Calculated properties

With rev-vdW-DF2, we obtain for orthorhombic Ge2SSe (space group #38) a unit-cell edge length a of 3.965 Å, a lattice constant b of 3.951 Å, a unit cell dimension c of 11.03 Å, a mass density of 4.925 g/cm^3, a mean nearest-neighbour distance of 2.457 Å and a minimum nearest-neighbour distance for Ge of 2.384 Å. Calculations on Sn3Ge4SeTe6 (space group Cm) (-3% biaxial strain in the (001) plane) with TASK yield a calculated bandgap of 0.35 eV. With HSEsol, we obtain for rhombohedral BiLi2NbO6 (space group #148) a calculated E_g (direct) of 2.799 eV. With HSE06@PBE, we obtain for orthorhombic O4SiSn (space group #47) (at 20 GPa) a calculated E_g (direct) of 4.659 eV. Calculations on Heusler Co2MnGa (space group Fm-3m) with WC yield a density of states within about 0.2 eV of the Fermi energy of 0.534 states/eV per atom, an average v_F of 1.953 10⁵ m/s, an electron spin polarization in an energy window around E_F of 78.10 % and a maximum site-projected spin moment of 2.595 μB. In experiments on Co2MnGa (Fm-3m), the ordered moment is 3 μB (L21, for Mn). Calculations on Ruddlesden–Popper O7Sr3Ti2 with RPBE yield a CBM effective mass of 0.60 m₀. With mBJ, we obtain for tetragonal LuO4Ta (space group #115) (remark: doubtful) a CBM effective mass of 0.98 m₀. Calculations on trigonal Pb7Si (space group #156) with r2SCAN yield a mass density of 7.913 g/cm^3, a mean nearest-neighbour distance of 2.891 Å, a unit-cell edge length a of 4.767 Å, a unit cell dimension c of 15.76 Å and an average nearest-neighbor distance at the 4-coordinate Pb site of 2.954 Å. Calculations on hexagonal AlC2TaTi2 (space group #194) (-2.4% biaxial strain in the (0001) plane) with PBEsol yield a mean atomic volume of 12.3 Å³/atom. With LAK, we obtain for tetragonal BiNbO6Sr2 (space group #123) a mean atomic volume of 15.7 Å³/atom. With GFN1-xTB (tight binding), we obtain for Al8P3NAs4 (space group R3m) a Hill-averaged shear modulus G_H of 30.13 GPa, a Hill-averaged Young's modulus of 78.87 GPa, an elastic stiffness constant C11 of 116.8 GPa, an elastic stiffness constant C12 of 50.31 GPa, an elastic stiffness constant C13 of 40.95 GPa and an elastic stiffness constant C33 of 120.8 GPa. Calculations on tetragonal Cd2HgTe3 (space group #119) with PET-OMat-S (machine-learned potential) yield an elastic stiffness constant C44 of 18.59 GPa, a Poisson's ratio (Voigt–Reuss–Hill average) of 0.329, a polycrystalline P-wave velocity of 2.870 km/s, a transverse elastic wave velocity in the polycrystal of 1.448 km/s and a Debye temperature derived from elastic moduli of 145.6 K.